| formula | symmetry | system | method | remark | formation enthalpy [eV] |
|---|---|---|---|---|---|
| FeAl2B2 | P4/mbm | B_i⁰, pure-element reservoirs, 40-atom supercell | PBEsol | - | 1.77 |
| spinel SnGe2N4 | - | V_Ge⁰, pure-element reservoirs, 28-atom supercell | PBEsol | - | 8.15 |
| MgZrTiO5 | Cm | Ti_Zr⁰ (site 1 of 2), pure-element reservoirs, 48-atom supercell | MS1 | doubtful: it includes the strain energy of another functional's geometry | 0.74 |
| CoPtNi6 | P-6m2 | V_Ni⁰ (site 2 of 2), pure-element reservoirs, 24-atom supercell | r2SCAN | - | 1.22 |
| BaLa4 | I4/mmm | V_La⁰ (next to 4 Ba and 8 La), 25-atom supercell, La-rich conditions | OFR2 | doubtful: it includes the strain energy of another functional's geometry | 1.40 |
| LaPd3S4 | Pm-3n | B_i⁰, pure-element reservoirs, 32-atom supercell | optB88-vdW | doubtful: it includes the strain energy of another functional's geometry | 2.07 |
| Hf5ZnSb3 | P6_3/mcm | V_Hf⁰ (7-fold site), pure-element reservoirs, 36-atom supercell | PBEsol | - | 1.57 |
| Ti3Nb3Ge2Si | P31m | neutral Ti vacancy, 27-atom cell, from the pure elements | PBEsol | - | 1.83 |
| TiNb | I4/mmm | Nb_Ti⁰ (next to 6 Nb and 8 Ti), 32-atom supercell, Ti-rich conditions | r²SCAN+D3(BJ) | - | -0.21 |
| NbRh2Pt | P4/mmm | Rh_Nb⁰, pure-element reservoirs, 32-atom supercell | r2SCAN | - | 2.96 |
| PdCu | R-3m | V_Pd⁰, 32-atom supercell, Pd-rich conditions | HSE06 | doubtful: it includes the strain energy of another functional's geometry | 1.56 |
| FrKAu4P2 | I-4m2 | neutral Fr vacancy, 32-atom cell, from the pure elements | PBEsol | - | 2.28 |
| Ni8Sb | I4/mmm | V_Ni⁰ (next to 11 Ni and 1 Sb), 27-atom supercell, Ni-rich conditions | SevenNet-l3i5 (machine-learned potential) | - | 1.29 |
| SnGe8Si3 | Cm | V_Ge⁰ (site 6 of 8), pure-element reservoirs, 24-atom supercell | r²SCAN+SOC | doubtful: it includes the strain energy of another functional's geometry | 2.50 |
| Pb2CdSe3 | P-3m1 | neutral Pb-on-Cd antisite, 24-atom cell, from the pure elements | HSE06 | - | 0.15 |
| Zn3SSe2 | P3m1 | V_S⁰ (site 1 of 2), pure-element reservoirs, 36-atom supercell | r²SCAN+D4 | - | 4.27 |